With r²SCAN-D4//ωB97X-D3(BJ), we obtain for the gas-phase dissociative ionization e⁻ + Si(CF3)F → Si(CF3) + F⁺ + 2 e⁻ (remark: not checked against measurements) a thermochemical threshold energy at 0 K of 23.67 eV.
With r²SCAN+rVV10 in VASP, we obtain for NH3 on Ir(111) with one fcc-hollow O per four surface Ir atoms in a (2×2) arrangement (coverage 0.98 per nm², intact) (remark: not checked against measurements) an adsorption energy (negative if bound) of -1.74 eV.